Calculated properties

We ran r²SCAN ΔSCF on an In atom (with a share of the trapped electrons; neighbours O at 2.07, 2.13 and 2.21 Å; nearest metal In at 2.84 Å; 1.78 Å from the defect) at an O vacancy holding one H (charge -1; as H on metal; the missing O was bonded to 2 In and 1 Zn; nearest metals In at 1.6 Å, In at 1.8 Å, Zn at 2.2 Å, Zn at 2.6 Å and In at 3.4 Å) in low-density a-InGaZnO4 model with ρ = 5.24 g·cm⁻³ (remark: not checked against measurements; a learned potential made the glass; metals trap two of the electrons, and in HSE06 such forms are almost never as stable as charge +1; without the cell's charged background, about 0.2 eV higher per unit of positive charge) and found that its core-level In 3d binding-energy shift (relative to its element's mean in the defect-free film) is -0.14 eV.